Computed values

r2SCAN+rVV10 gives HfO2 with the monoclinic P21/c structure, Al acceptors on 12.5% of the cation sublattice, O-site vacancies (3.12%) providing charge compensation (epitaxially strained to the (001) plane of the polar phase at +2% biaxial strain, in its own lowest-energy orientation, single Hf28Al4O62 SQS) an average first-shell bond length of Hf of 2.114 Å.